{"formula": "bare Si(100) slab with p(2×2) dimer buckling", "case": "surface Si atom (bonded to 3 Si, and to O of the adsorbate; 0.4 Å below the adsorbate-free surface's top heavy atom) beside intact adsorbed acetic acid, 0.85 nm⁻² coverage", "xc": "PBEsol ΔSCF on r2SCAN+rVV10 geometries", "core-level Si 2p3/2 binding energy (from the vacuum level of the adsorbate-free surface, calibrated to one measured line) [eV]": 104.71, "core-level Si 2p3/2 binding-energy shift (relative to the substrate's own line) [eV]": 0.37}